First-principles data

crystal, symmetry, functional, remark, energy of formation [eV/atom], experimental value
C10Si8SnZr, R3m, PBEsol, -, -0.03, -
Ba2ZrPbO6, P4/mmm, LDA, doubtful: it includes the strain energy of another functional's geometry, -2.83, -
BaCd2Sb2, P-3m1, r²SCAN, doubtful: it includes the strain energy of another functional's geometry, -0.68, -
TaZr, P-3m1, PET-OMat-S (machine-learned potential), -, 0.24, -
ordered Zr0.5Ti0.5O2, P21212, SevenNet-l3i5 (machine-learned potential), -, -3.14, ZrTiO4 (Pbcn): formation enthalpy -2024.1 kJ/mol (298 K)
SnSi3O8, C2/m, LDA, -, -2.79, -
InLi, Pm-3m, LDA, -, -0.35, -
Al3N6Sc2Y, C2/m, PBE, -, -1.25, -
GeO8SiZr2, P3, SevenNet-l3i5 (machine-learned potential), -, -2.68, -
NaMn2BiO4, P4/nmm, PBE+U, -, -1.73, -
Al2Gd5Ru3, I213, PBE+U, -, -0.41, -
PbTiN2, R-3m, MACE-MPA-0 (machine-learned potential), -, -0.41, -
Al6NiRh2Ru3, Cmmm, PBEsol, -, -0.82, -
N4PSc5, I4/m, PBE, -, -1.64, -
B3AlP2Sb2, Amm2, PBEsol, -, 0.15, -
ordered Al0.5Ga1.5O3, Cm, PBE, -, -2.10, -
ordered PbS0.5Se0.5, R-3m, revTPSS, doubtful: it includes the strain energy of another functional's geometry, -0.55, -
AlFS2Sn, P4/mmm, PBEsol, -, -1.36, -
PtSiV, P-62m, PET-OMat-S (machine-learned potential), not the ground state, -0.62, -
Ag3Co3Sn2, R3m, LDA, -, 0.24, -
ordered W0.5Mo0.5S3, Cmmm, r²SCAN, doubtful: it includes the strain energy of another functional's geometry, -0.11, -
C4MoTi2Zr, P2/m, r²SCAN, -, -0.77, -
Y3Sc2InN6, Cm, PBEsol, -, -1.57, -
C2HfSi, P3m1, PW91, -, -0.12, -